LaPdSi (P$\bar{6}$m2) was studied in r2SCAN meta-GGA, where its ρλ figure of merit for basal-plane transport equals 10.99 10⁻¹⁶ Ω m² and its (ρλ)_c equals 38.51 10⁻¹⁶ Ω m².

BaNi$_2$Si (R$\bar{3}$m) was studied in r2SCAN meta-GGA, where its ρλ figure of merit for basal-plane transport equals 7.942 10⁻¹⁶ Ω m² and its (ρλ)_c equals 55.38 10⁻¹⁶ Ω m².

Within r2SCAN meta-GGA, Mo$_2$Al (P$\bar{3}$m1) is found to have a ρλ figure of merit for basal-plane transport of 9.029 10⁻¹⁶ Ω m² and a (ρλ)_c of 12.22 10⁻¹⁶ Ω m².

TaWSi$_2$As$_2$ (P4mm) was studied in DFT (PBEsol), where its ρλ figure of merit for basal-plane transport equals 18.72 10⁻¹⁶ Ω m², its (ρλ)_c equals 29.71 10⁻¹⁶ Ω m², its Poisson's ratio (Hill) equals 0.240, its isotropic aggregate V$_P$ equals 5.747 km s⁻¹, its isotropic aggregate V$_S$ equals 3.362 km s⁻¹ and its Θ$_D$ (elastic) equals 445.4 K.

Within r2SCAN meta-GGA, AlZr$_3$ (P$\bar{6}$m2) (on the lattice of MgZr3) is found to have a ρλ figure of merit for basal-plane transport of 12.64 10⁻¹⁶ Ω m² and a (ρλ)_c of 16.48 10⁻¹⁶ Ω m².

Within r2SCAN meta-GGA, AgPt2Zn (I-4m2) is found to have a ρλ figure of merit for basal-plane transport of 14.14 10⁻¹⁶ Ω m² and a (ρλ)_c of 8.098 10⁻¹⁶ Ω m².

TaInSe$_2$ (P$\bar{6}$m2) was studied in r2SCAN meta-GGA, where its ρλ figure of merit for basal-plane transport equals 19.84 10⁻¹⁶ Ω m² and its (ρλ)_c equals 35.34 10⁻¹⁶ Ω m².

BaRh$_2$Cu (R$\bar{3}$m) was studied in DFT (PBEsol), where its ρλ figure of merit for basal-plane transport equals 12.12 10⁻¹⁶ Ω m² and its Poisson's ratio (Hill) equals 0.323.

Within r2SCAN meta-GGA, Ti$_2$Nb (I4/mmm) is found to have a ρλ figure of merit for basal-plane transport of 6.992 10⁻¹⁶ Ω m² and a (ρλ)_c of 5.675 10⁻¹⁶ Ω m².

Within r2SCAN meta-GGA, RuIr$_2$Cu (P4/mmm) is found to have a ρλ figure of merit for basal-plane transport of 4.929 10⁻¹⁶ Ω m² and a (ρλ)_c of 8.607 10⁻¹⁶ Ω m².

Within SOGGA, LaScS$_2$ (R$\bar{3}$m) (on the lattice of LaYS2) is found to have a ρλ figure of merit for basal-plane transport of 14.78 10⁻¹⁶ Ω m² and a (ρλ)_c of 11.35 10⁻¹⁶ Ω m².

VMo2N3 (R32) was studied in DFT (PBEsol), where its ρλ figure of merit for basal-plane transport equals 7.739 10⁻¹⁶ Ω m², its (ρλ)_c equals 5.905 10⁻¹⁶ Ω m², its Poisson's ratio (Hill) equals 0.246, its isotropic aggregate V$_P$ equals 9.005 km s⁻¹, its isotropic aggregate V$_S$ equals 5.227 km s⁻¹ and its Θ$_D$ (elastic) equals 818.2 K.

MoCuNi$_2$ (I4/mmm) (on the lattice of MoPtNi2) was studied in DFT (PBEsol), where its ρλ figure of merit for basal-plane transport equals 9.029 10⁻¹⁶ Ω m² and its (ρλ)_c equals 13.97 10⁻¹⁶ Ω m².

Within r2SCAN meta-GGA, BaSr$_2$Zn (P4/mmm) is found to have a ρλ figure of merit for basal-plane transport of 24.24 10⁻¹⁶ Ω m² and a (ρλ)_c of 20.36 10⁻¹⁶ Ω m².

Au$_2$AgIn$_2$Sn (P$\bar{4}$m2) was studied in DFT (PBEsol), where its ρλ figure of merit for basal-plane transport equals 11.77 10⁻¹⁶ Ω m², its (ρλ)_c equals 16.11 10⁻¹⁶ Ω m², its Poisson's ratio (Hill) equals 0.416, its isotropic aggregate V$_P$ equals 3.113 km s⁻¹, its isotropic aggregate V$_S$ equals 1.179 km s⁻¹ and its Θ$_D$ (elastic) equals 140.7 K.

Within DFT (PBEsol), SrScZn$_2$Ga$_2$ (P$\bar{3}$m1) is found to have a ρλ figure of merit for basal-plane transport of 15.19 10⁻¹⁶ Ω m², a (ρλ)_c of 25.63 10⁻¹⁶ Ω m², a Poisson's ratio (Hill) of 0.205, an isotropic aggregate V$_P$ of 4.716 km s⁻¹, an isotropic aggregate V$_S$ of 2.873 km s⁻¹ and a Θ$_D$ (elastic) of 346.2 K.

Within r2SCAN meta-GGA, ScPt$_2$Cu (I4/mmm) is found to have a ρλ figure of merit for basal-plane transport of 14.38 10⁻¹⁶ Ω m² and a (ρλ)_c of 11.41 10⁻¹⁶ Ω m².

Within r2SCAN meta-GGA, AuCu3 (I4/mmm) is found to have a ρλ figure of merit for basal-plane transport of 8.469 10⁻¹⁶ Ω m² and a (ρλ)_c of 7.428 10⁻¹⁶ Ω m².

Ti$_2$ZnGe (I4/mmm) was studied in r2SCAN meta-GGA, where its ρλ figure of merit for basal-plane transport equals 11.14 10⁻¹⁶ Ω m² and its (ρλ)_c equals 13.35 10⁻¹⁶ Ω m².

HfNb$_2$Al (P4/mmm) was studied in r2SCAN meta-GGA, where its ρλ figure of merit for basal-plane transport equals 12.40 10⁻¹⁶ Ω m² and its (ρλ)_c equals 9.764 10⁻¹⁶ Ω m².

MgRhNi$_2$C (P4/mmm) (on the lattice of MgCoNi2C) was studied in DFT (PBEsol), where its ρλ figure of merit for basal-plane transport equals 18.33 10⁻¹⁶ Ω m² and its (ρλ)_c equals 9.872 10⁻¹⁶ Ω m².

Zr$_3$Ni$_2$Ga (P4/mmm) was studied in DFT (PBEsol), where its ρλ figure of merit for basal-plane transport equals 10.24 10⁻¹⁶ Ω m², its (ρλ)_c equals 23.90 10⁻¹⁶ Ω m², its Poisson's ratio (Hill) equals 0.375, its isotropic aggregate V$_P$ equals 4.905 km s⁻¹, its isotropic aggregate V$_S$ equals 2.194 km s⁻¹ and its Θ$_D$ (elastic) equals 288.5 K.

Within DFT (PBEsol), YCu$_3$B$_2$ (P6/mmm) is found to have a ρλ figure of merit for basal-plane transport of 9.068 10⁻¹⁶ Ω m², a (ρλ)_c of 7.066 10⁻¹⁶ Ω m², a Poisson's ratio (Hill) of 0.295, an isotropic aggregate V$_P$ of 6.175 km s⁻¹, an isotropic aggregate V$_S$ of 3.330 km s⁻¹ and a Θ$_D$ (elastic) of 487.7 K.

TaAg2In (P4mm) (on the lattice of ZrAg2In) was studied in DFT (PBEsol), where its ρλ figure of merit for basal-plane transport equals 12.85 10⁻¹⁶ Ω m² and its (ρλ)_c equals 14.42 10⁻¹⁶ Ω m².